First-principles data

Task: estimate the PBE result for HfTa2V6 in P-3m1, no. 164.
Answer: ρ_calc 10.05 g/cm3, decomposition energy (negative if stable) 15 meV per atom, E_coh per atom 6.17 eV/atom and Fermi-level density of states 1.92 per eV per atom

Task: estimate the PBE result for BaB2Se4 in Cc, no. 9.
Answer: ρ_calc 4.40 g/cm3, decomposition energy (negative if stable) -18 meV per atom and E_coh per atom 4.28 eV/atom

Task: estimate the PBE result for Li7Sb2 in P-3m1, no. 164.
Answer: ρ_calc 3.08 g/cm3, decomposition energy (negative if stable) 33 meV per atom, E_coh per atom 2.39 eV/atom and Fermi-level density of states 0.15 per eV per atom

Task: estimate the r2SCAN result for KCr5S8 in C2/m, no. 12.
Answer: ρ_calc 3.55 g/cm3, decomposition energy (negative if stable) -13 meV per atom and E_coh per atom 4.14 eV/atom

Task: estimate the r2SCAN+D4 result for Bi3O4I in P4/mmm, no. 123.
Answer: ρ_calc 8.91 g/cm3 and decomposition energy (negative if stable) 11 meV per atom

Q: What does r2SCAN give for Mn3Os in Cmcm?
A: The ρ_calc is 10.72 g/cm3, the E_coh per atom is 4.52 eV/atom and the Fermi-level density of states is 0.703 per eV per atom.

Q: What does r2SCAN give for Zr2Mn3Co3Ir2 in I-4, no. 82?
A: The ρ_calc is 10.35 g/cm3, the E_coh per atom is 5.40 eV/atom and the Fermi-level density of states is 0.32 per eV per atom.

Q: What does PBE give for Mn2FeGaC in P4/mmm, no. 123?
A: The ρ_calc is 7.56 g/cm3, the decomposition energy (negative if stable) is 23 meV per atom, the E_coh per atom is 4.74 eV/atom and the Fermi-level density of states is 0.85 per eV per atom.

Experiment gives Zr2Al (phase not stated) a density of 5.654 g/cm³ (X-ray density).
Task: estimate the r2SCAN result for Zr2Al in I4/mmm, no. 139.
Answer: ρ_calc 5.51 g/cm3, decomposition energy (negative if stable) 112 meV per atom, E_coh per atom 5.28 eV/atom and Fermi-level density of states 0.49 per eV per atom

Q: What does r2SCAN give for LiVPd2 in I4/mmm, no. 139?
A: The ρ_calc is 7.93 g/cm3, the E_coh per atom is 3.87 eV/atom and the Fermi-level density of states is 0.659 per eV per atom.

Task: estimate the r2SCAN result for NaInSn2 in P212121, no. 19.
Answer: ρ_calc 5.19 g/cm3, decomposition energy (negative if stable) -60 meV per atom and E_coh per atom 2.71 eV/atom

Task: estimate the r2SCAN result for MnRuAs in Ima2, no. 46.
Answer: ρ_calc 8.68 g/cm3, decomposition energy (negative if stable) -84 meV per atom, E_coh per atom 4.52 eV/atom and Fermi-level density of states 0.26 per eV per atom

Task: estimate the r2SCAN result for Lu2RhIn8 in P4/mmm, no. 123.
Answer: ρ_calc 9.07 g/cm3, decomposition energy (negative if stable) -2 meV per atom, E_coh per atom 3.48 eV/atom and Fermi-level density of states 0.38 per eV per atom

Q: What does r2SCAN give for NiSi3P4 in I-42m, no. 121?
A: The ρ_calc is 3.20 g/cm3, the decomposition energy (negative if stable) is -14 meV per atom and the E_coh per atom is 4.32 eV/atom.

Task: estimate the r2SCAN result for V-phase Sc2AlSi2.
Answer: ρ_calc 3.32 g/cm3, decomposition energy (negative if stable) -25 meV per atom, E_coh per atom 4.94 eV/atom and Fermi-level density of states 0.31 per eV per atom

Task: estimate the r2SCAN result for Ni2Al2Si in P-3m1.
Answer: ρ_calc 5.11 g/cm3, decomposition energy (negative if stable) 54 meV per atom, E_coh per atom 4.78 eV/atom and Fermi-level density of states 0.31 per eV per atom

Q: What does r2SCAN+U give for Na5Mn4O10 in P1, no. 1?
A: The ρ_calc is 4.17 g/cm3.

Q: What does r2SCAN give for LaMnTl in P4/nmm, no. 129?
A: The ρ_calc is 8.12 g/cm3, the decomposition energy (negative if stable) is 63 meV per atom, the E_coh per atom is 3.38 eV/atom and the Fermi-level density of states is 0.32 per eV per atom.

Q: What does r2SCAN+rVV10 give for Cs2RbYbCl5 in P4/mmm, no. 123?
A: The ρ_calc is 3.58 g/cm3, the decomposition energy (negative if stable) is 36 meV per atom and the E_coh per atom is 3.69 eV/atom.

Q: What does r2SCAN give for BaMgO2 in P3121, no. 152?
A: The ρ_calc is 4.74 g/cm3, the decomposition energy (negative if stable) is 55 meV per atom and the E_coh per atom is 5.17 eV/atom.

Task: estimate the r2SCAN+rVV10 result for NbSiBr7Cl in C2/m.
Answer: ρ_calc 3.54 g/cm3, decomposition energy (negative if stable) 38 meV per atom and E_coh per atom 3.34 eV/atom

Q: What does PBE give for Dy2GeTe in I41/amd, no. 141?
A: The ρ_calc is 7.92 g/cm3, the decomposition energy (negative if stable) is 40 meV per atom and the Fermi-level density of states is 0.16 per eV per atom.

Q: What does r2SCAN give for GdAg2Hg4 in I4/mmm?
A: The ρ_calc is 12.90 g/cm3, the decomposition energy (negative if stable) is 53 meV per atom, the E_coh per atom is 1.84 eV/atom and the Fermi-level density of states is 0.34 per eV per atom.

Task: estimate the r2SCAN result for TcCoB2 in Pnma.
Answer: ρ_calc 8.36 g/cm3, decomposition energy (negative if stable) 110 meV per atom, E_coh per atom 6.09 eV/atom and Fermi-level density of states 0.44 per eV per atom

Task: estimate the r2SCAN result for La6Mg7Ag5 in P-62m, no. 189.
Answer: ρ_calc 5.31 g/cm3, decomposition energy (negative if stable) 18 meV per atom, E_coh per atom 3.00 eV/atom and Fermi-level density of states 1.00 per eV per atom

Q: What does PBE give for Rb2LuCl5 in C2/m, no. 12?
A: The ρ_calc is 3.09 g/cm3, the decomposition energy (negative if stable) is 7 meV per atom and the E_coh per atom is 3.79 eV/atom.

Q: What does PBE give for NaSr2RuO6 in P21/c?
A: The ρ_calc is 4.77 g/cm3, the decomposition energy (negative if stable) is -15 meV per atom, the E_coh per atom is 4.81 eV/atom and the Fermi-level density of states is 0.58 per eV per atom.

Experimentally, SrThO3 (Pnma) has a density of 7.07 g/cm³ (orthorhombic perovskite, theoretical density).
Q: What does r2SCAN give for strontium thorate (SrThO3) in Pnma, no. 62?
A: The ρ_calc is 7.19 g/cm3, the decomposition energy (negative if stable) is 76 meV per atom and the E_coh per atom is 6.88 eV/atom.

Task: estimate the r2SCAN result for LiErRh2 in Fm-3m, no. 225.
Answer: ρ_calc 9.98 g/cm3, decomposition energy (negative if stable) 51 meV per atom and Fermi-level density of states 0.35 per eV per atom

Q: What does r2SCAN give for Na2AgCoF6 in P21/c?
A: The ρ_calc is 4.37 g/cm3, the decomposition energy (negative if stable) is 18 meV per atom and the E_coh per atom is 3.84 eV/atom.

Experimentally, TiOBr (Pmmn) has a density of 4.24 g/cm³ (orthorhombic, X-ray diffraction).
Q: What does r2SCAN give for titanium(III) oxybromide (TiOBr) in Pmmn, no. 59?
A: The ρ_calc is 4.10 g/cm3, the decomposition energy (negative if stable) is 3 meV per atom and the E_coh per atom is 5.35 eV/atom.

Q: What does r2SCAN give for BaPS3 in P21/c, no. 14?
A: The ρ_calc is 3.32 g/cm3, the decomposition energy (negative if stable) is -66 meV per atom and the E_coh per atom is 4.25 eV/atom.